Simulation summary

In₂Al intermetallic [C2/c, monoclinic], aluminum-site gallium, 1 in every 8 substituted | r2SCAN | energy of substitution -0.13 eV
beryllium antimonide BeSb₂ [C2/c, monoclinic], antimony-site selenium (site 2 of 5), 1 in every 32 substituted | r2SCAN+D3(BJ)-ATM | energy of substitution -0.03 eV
In₃Ga₅P₂As₆ [P1, triclinic], indium-site magnesium (site 3 of 3), 1 in every 6 substituted | PBEsol (remark: doubtful) | energy of substitution -0.04 eV
WRh3 [P63/mmc], Cr substituting for Rh, 1 in 18 | SevenNet-0 (machine-learned potential) | energy of substitution 0.63 eV
Ta2Mo9 [P-1], Nb substituting for Ta, 1 in 6 | PBEsol | energy of substitution 0.17 eV
cesium lithium barium bromide CsLi₂BaBr₅ [P4/mmm, tetragonal], bromine-site selenium (6-fold site), 1 in every 20 substituted | PET-OMat-S (machine-learned potential) | energy of substitution 2.69 eV
Sc₁₀Sb₃As₃ [P6̄2m, hexagonal], arsenic-site gallium, 1 in every 6 substituted | r2SCAN+SOC (remark: doubtful: it includes the strain energy of another functional's geometry) | energy of substitution 1.24 eV
chromium nickel boride Cr₂NiB₂ [P4/mbm, tetragonal], boron-site carbon, 1 in every 16 substituted | PBEsol | energy of substitution 1.29 eV
Hf₄BN₂ [Cmcm, orthorhombic], nitrogen-site sulfur, 1 in every 12 substituted | HSE06 | energy of substitution 1.77 eV
CdInSbTe [R3m, rhombohedral], antimony-site silicon, 1 in every 7 substituted | HSE06 (remark: doubtful: it includes the strain energy of another functional's geometry) | energy of substitution 1.82 eV
Ru2RhAl3 [P4/mmm], Au substituting for Rh, 1 in 4 | HSE06 | energy of substitution 1.14 eV
Au₁₂Ag₃Al intermetallic [P4/mmm, tetragonal], gold-site indium (site 2 of 5), 1 in every 24 substituted | r2SCAN+D3(BJ) (remark: doubtful) | energy of substitution 0.13 eV
Mo4S2Se3Te3 [P1], Br substituting for Te (site 3 of 3), 1 in 6 | LDA (remark: doubtful: it includes the strain energy of another functional's geometry) | energy of substitution 0.18 eV
zirconium ruthenium telluride Zr₆RuTe₂ [P31m, trigonal], tellurium-site phosphorus, 1 in every 6 substituted | PBEsol | energy of substitution -0.94 eV
delafossite LaCuO₂ [R3̄m, rhombohedral], lanthanum-site niobium, 1 in every 8 substituted | SOGGA (remark: doubtful: it includes the strain energy of another functional's geometry) | energy of substitution 4.55 eV
CuAl2-type Ta₂Ni, tantalum-site indium, 1 in every 16 substituted | HSE06 | energy of substitution 0.74 eV
ζ′-Au₅Sn, gold-site niobium (next to 10 Au and 2 Sn), 1 in every 20 substituted | vdW-DF-cx (remark: doubtful: it includes the strain energy of another functional's geometry) | energy of substitution 0.27 eV
CuHf₂Bi₃ intermetallic [P4̄m2, tetragonal], bismuth-site germanium (8-fold site), 1 in every 12 substituted | PET-MAD-S 1.6 (machine-learned potential) | energy of substitution -0.02 eV
Ga₃Al₂P₂As₃ [Cm, monoclinic], aluminum-site silicon (site 2 of 2), 1 in every 6 substituted | r2SCAN | energy of substitution 2.20 eV
Zr₂Ni₂GeSb [Fdd2, orthorhombic], zirconium-site hafnium, 1 in every 8 substituted | optB88-vdW (remark: doubtful: it includes the strain energy of another functional's geometry) | energy of substitution 0.09 eV
zirconium niobium aluminum carbide ZrNbAlC [P3̄m1, trigonal], aluminum-site silicon, 1 in every 8 substituted | PBEsol | energy of substitution -0.43 eV
scandium zirconium sulfide Sc₂ZrS₃ [P6₃/mmc, hexagonal], zirconium-site molybdenum, 1 in every 6 substituted | PBEsol | energy of substitution 3.30 eV
Cu2HgSiS4 [Pmn21], Se substituting for Hg, 1 in 4 | MACE-MPA-0 (machine-learned potential) | energy of substitution 1.48 eV
chalcopyrite CdSnAs₂, cadmium-site copper, 1 in every 8 substituted | PBEsol | energy of substitution 0.68 eV